Task: estimate the r²SCAN result for orthorhombic titanium(IV) sulfide (TiS<sub>2</sub>) in Pca2<sub>1</sub> (remark: without LO-TO splitting).
Answer: highest phonon wavenumber at q = 0 (without LO–TO splitting) 402 cm-1

Q: What does r²SCAN give for cubic F<sub>6</sub>PdSr in Fm-3m (+2% biaxial strain in the (001) plane) (remark: without LO-TO splitting)?
A: The highest phonon wavenumber at q = 0 (without LO–TO splitting) is 606 cm-1.

Q: What does r²SCAN+D3(BJ) give for monoclinic ClNaO<sub>2</sub> in C2/c (+0.5% uniaxial strain along [001])?
A: The static relative permittivity is 4.4.

Task: estimate the r²SCAN result for W2Re in Cmmm.
Answer: volume 15.5 A^3/atom